Computed values

Task: estimate the hybrid DFT (HSE06) result for Ce5P4S in Immm (remark: doubtful).
Answer: cell volume per atom 26.1 Å³/atom

Task: estimate the DFT-PBEsol result for MnHgBr2 in C2/m.
Answer: cell volume per atom 28.4 Å³/atom